DFT results

## gaseous NiCl(OH), name: chloro(hydroxo)nickel
B2GP-PLYP-D3(BJ)//ωB97X-D3(BJ) results
remark: not checked against measurements
adiabatic ionization energy: 11.15 eV
EA_vert: 2.56 eV
EA (adiabatic): 2.76 eV
E(neutral) − E(anion) at the anion's equilibrium geometry: 2.91 eV

## gaseous CHI2, name: diiodomethyl radical
ωB97M-V//ωB97X-D3(BJ) results
adiabatic ionization energy: 7.82 eV

## gaseous MoBr(CO)4, name: bromotetracarbonylmolybdenum
ωB97M-V//ωB97X-D3(BJ) results
remark: not checked against measurements; a ground state's spin is unsure
adiabatic ionization energy: 7.91 eV

## gaseous MeCpH, name: 1-methylcyclopentadiene
r2SCAN-D4//ωB97X-D3(BJ) results
adiabatic ionization energy: 7.66 eV

## gaseous GaMe2(NHtBu), name: (tert-butylamido)dimethylgallium
ωB97M-V//ωB97X-D3(BJ) results
remark: not checked against measurements
adiabatic ionization energy: 7.66 eV

## gaseous BHF2, name: difluoroborane
ωB97M-V//ωB97X-D3(BJ) results
remark: not checked against measurements; DFT may falsely share the charge between the ion's pieces
adiabatic ionization energy (the cation is much stretched): 12.93 eV

## gaseous MoCl2Br3, name: tribromodichloromolybdenum
r2SCAN-D4//ωB97X-D3(BJ) results
remark: not checked against measurements; a ground state's spin is unsure
adiabatic ionization energy: 8.61 eV

## gaseous PF5, name: phosphorus pentafluoride
ωB97M-V//ωB97X-D3(BJ) results
remark: not checked against measurements
ionization energy (adiabatic, cation in loosely held pieces): 13.02 eV
EA (adiabatic): 0.93 eV
E(neutral) − E(anion) at the anion's equilibrium geometry: 3.07 eV